First-principles data

- a-Ga2O3, Ga atom (with a share of the trapped electrons; neighbours O at 1.86, 1.87, 2.03 and 2.28 Å; nearest metal Ga at 2.40 Å; 3.0 Å from the defect) at interstitial H (charge -1; as a hydroxyl; nearest metals Ga at 2.3 Å, Ga at 2.3 Å, Ga at 2.4 Å, Ga at 2.5 Å and Ga at 2.9 Å): HSE06 ΔSCF on r²SCAN geometries (remark: not checked against measurements; a learned potential made the glass; metals trap two of the electrons; includes a lasting rearrangement of the glass; without the cell's charged background, about 0.2 eV higher per unit of positive charge) Ga 2p XPS binding energy shift vs. the mean over Ga atoms in the defect-free film -0.67 eV